Simulation summary

r2SCAN+U, scaled to measurement predicts that CaTeO₃ (P2₁) has a photoluminescence (PL) emission energy of divalent manganese from r2SCAN with a Hubbard U correction of 1.85 eV. r2SCAN+U, scaled to measurement gives MgC₂S₂O₆F₆ (R-3) a photoluminescence (PL) emission energy of divalent manganese from r2SCAN with a Hubbard U correction of 1.99 eV. r2SCAN+U, scaled to measurement predicts that Ca3WO6 (P21/c) has a photoluminescence (PL) emission energy of divalent manganese from r2SCAN with a Hubbard U correction of 1.78 eV. r2SCAN+U, scaled to measurement gives Cd₄Te₆O₁₃Cl₆ (P-1) a photoluminescence (PL) emission energy of divalent manganese from r2SCAN with a Hubbard U correction of 1.93 eV.